Task: estimate the MS0 result for a neutral silver antisite on the arsenic site (site 2 of 2) in barium silver arsenide (Ba8AgAs5) (I-4) (periodic cell with 28 atoms).
Answer: net spin moment of the cell 1.999 μB and largest spin moment on one atom 0.034 μB

Task: estimate the r2SCAN+D3(BJ) result for a cadmium dopant on a silver site in AgCaSeCl (R-3m) (1 out of 8) (remark: doubtful: the moment doesn't fit the electron count, so bands are partly filled on this k-mesh).
Answer: net spin moment of the cell 0.778 μB and largest spin moment on one atom 0.145 μB